DFT results

CH$_3$NC(CH$_3$)NCH$_2$ adsorbed on the Ni (111) facet by r²SCAN+rVV10//rev-vdW-DF2 (remark: the same calculation in rev-vdW-DF2 missed its lab check on binding energies) -> harmonic free energy of adsorption at 10 Pa (200 °C) -1.54 eV, harmonic free energy of adsorption at 10 Pa (300 °C) -1.25 eV, harmonic free energy of adsorption at 10 Pa (400 °C) -0.96 eV
Al(acac)(CH$_3$)$_2$(ads) on Ru(10-15), acac: acetylacetonate by optB88-vdW//rev-vdW-DF2 (remark: the same calculation in rev-vdW-DF2 missed its lab check on binding energies; some starts fell apart, so it may be short-lived) -> harmonic free energy of adsorption at 10 Pa (200 °C) -1.17 eV, harmonic free energy of adsorption at 10 Pa (300 °C) -0.83 eV, harmonic free energy of adsorption at 10 Pa (400 °C) -0.51 eV